amorphous Zn71In29 oxide / r²SCAN+rVV10 (remark: a learned potential made the glass) / ε∞ 4.55 / relative permittivity εr (static) 13.6
(Sn0.79Si0.21)O2 glass / r²SCAN+rVV10 (remark: a learned potential made the glass) / harmonic phonon specific heat at 500 K 0.493 J/(g K) / harmonic phonon specific heat at 600 K 0.513 J/(g K)